Calculated properties

hydroxylated m-HfO2(001) at a bridging OH coverage of 7.6 nm⁻², surface O atom (bonded to H and Hf, and to Hf of the adsorbate; 0.8 Å above the adsorbate-free surface's top heavy atom) beside the adsorbed product of the step O-H* + (O)2Hf(NEtMe)2* → (O)3Hf(NEtMe)* + HNEtMe (earlier: Hf(NEtMe)4 binds at O-H and loses NEtMe as HNEtMe, then the grafted group loses NEtMe as HNEtMe to another O-H), areal coverage of 0.95 per square nanometer by r²SCAN on r²SCAN+rVV10 geometries (remark: the product may have lower forms) => ground-state Bader charge of O -1.33 e, Bader charge on O in the core-hole state, including the charge of the hole -0.80 e